{"formula": "Os(0001)–KCl(001) interface", "xc": "r2SCAN+rVV10 with HSE06 band edges", "Schottky barrier height for electrons [eV]": 3.52}